Calculated properties

crystal  symmetry  system  functional  remark  result
amorphous HfO<sub>2</sub> surface bearing 6.7 OH groups per nm²  -  tetrakis(dimethylamido)hafnium adsorbed on a full inhibitor layer of (dimethylamino)trimethylsilane (bound by SiMe3(NMe2) + H* → SiC3H9* + C2H7N; 2.5 per nm²), at a gas pressure of 10 Pa, in a 1.19 nm² simulation cell  transition-state theory on optB88-vdW//r2SCAN+rVV10  not checked against measurements; one patch of a glass that a learned potential made; with estimated vibrations  log10 of the equilibrium fractional coverage by the intact molecule, ignoring reactions (250 °C) -4.4
single Cu adatom on the W(110) surface whose outermost layer is one-quarter Mg  -  -  DFT (PBEsol)  not checked against measurements; the added element's arrangement is assumed  hopping diffusion barrier in the easiest direction 0.867 eV
rhombohedral YOF  R-3m  Y-site Mo (Mo<sub>Y</sub>)  r2SCAN with HSE06 band edges  -  highest stable charge 3 e
Sc-doped polar orthorhombic HfO<sub>2</sub> (Pca2₁) with Sc on 12.5% of cation sites and charge-compensating vacancies on 3.12% of O sites  -  fully relaxed, one Hf<sub>28</sub>Sc<sub>4</sub>O<sub>62</sub> SQS, uniform shift-across (SA) switching path through Pbcm, O passing through the cation planes  r2SCAN+rVV10  not checked against measurements  switching barrier 163.7 meV per formula unit; energy of the reversed state relative to the start, with the dopants left in place 7.0 meV per formula unit; spontaneous polarization (half the charge switched along c) 69.9 μC/cm²